Q: What does r2SCAN+D4 give for NH₄PBr₄ in P1̄?
A: The formation enthalpy is -0.49 eV per atom.

Q: What does GGA-PBE give for Ba₂OsO₅ in Cmcm (spin polarization neglected)?
A: The formation enthalpy is -2.01 eV per atom.

Q: What does GGA-PBE give for HfTa4VO3 in Pmn21?
A: The formation enthalpy is -1.47 eV per atom.

Q: What does r²SCAN give for KIr₄ZnP₄ in I4̄m2?
A: The formation enthalpy is -0.53 eV per atom.

Task: estimate the r2SCANh result for Ag₂BeS₂ in Ibam.
Answer: formation enthalpy -0.50 eV per atom

Q: What does r²SCAN give for BaBe₂GaP₃ in P4₂/mmc?
A: The formation enthalpy is -0.67 eV per atom.

Task: estimate the r²SCAN result for Tl₄WO₅ in I4̄.
Answer: formation enthalpy -1.34 eV per atom

Q: What does GGA-PBE give for PbGeO₃ (lead metagermanate) in Pm3̄m?
A: The formation enthalpy is -1.27 eV per atom.

Task: estimate the HSE result for Cu2MnGaTe4 in I-42m.
Answer: formation enthalpy -0.39 eV per atom

Q: What does HSE give for Hg₂TeI₂ in P2₁?
A: The formation enthalpy is -0.37 eV per atom.

Task: estimate the r²SCAN result for ThMn₂Al₂ in I4/mmm.
Answer: formation enthalpy -0.25 eV per atom

Q: What does GGA-PBE give for KAlSbCl7 in Cc?
A: The formation enthalpy is -1.45 eV per atom.

Task: estimate the r2SCAN+D4 result for CNSeI in Cmc2₁.
Answer: formation enthalpy 0.46 eV per atom

Q: What does r²SCAN give for YbCuAs in P6̄2m?
A: The formation enthalpy is -0.89 eV per atom.

Q: What does r2SCAN+rVV10 give for Na₂PtGe in P6₃/mmc?
A: The formation enthalpy is -0.33 eV per atom.

Task: estimate the GGA-PBE result for Eu2GdO2Cl3 in C2/m.
Answer: formation enthalpy -2.73 eV per atom

Q: What does GGA-PBE give for IrCuB in Fdd2?
A: The formation enthalpy is -0.18 eV per atom.

Q: What does r²SCAN give for K2RuO4 in P-62m?
A: The formation enthalpy is -1.47 eV per atom.

Q: What does r2SCAN+rVV10 give for KNi₂S₃ in R3̄m?
A: The formation enthalpy is -0.74 eV per atom.

Task: estimate the r2SCAN+U result for Pb₂TiTcO₆ in Pc.
Answer: formation enthalpy -2.06 eV per atom

Q: What does r2SCAN+rVV10 give for LiCuIn2Se4 in I-4?
A: The formation enthalpy is -0.78 eV per atom.

Task: estimate the HSE result for Ti2GeO6 in C2.
Answer: formation enthalpy -2.64 eV per atom

Q: What does r2SCAN+rVV10 give for Li3Fe5S8 in P-4?
A: The formation enthalpy is -0.82 eV per atom.

Task: estimate the r2SCAN+U result for Fe₂VO₃F₃ in P1.
Answer: formation enthalpy -2.28 eV per atom